We ran r²SCAN+D3(BJ)-ATM on hexagonal rhenium diboride (space group P63/mmc, No. 194) (remark: doubtful: it includes the strain energy of another functional's geometry) and found that its enthalpy of formation is -0.5 eV per atom.

We ran PBE+D3 on Mg2CdHg3Te6 (space group C2) and found that its enthalpy of formation is -0.4 eV per atom.

When CaNiZnP2 (space group I-4m2) is calculated with PBEsol, the enthalpy of formation is -0.7 eV per atom.

When Cu2Co (space group I4/mmm, No. 139) is calculated with SevenNet-l3i5 (machine-learned potential), the enthalpy of formation is 0.1 eV per atom.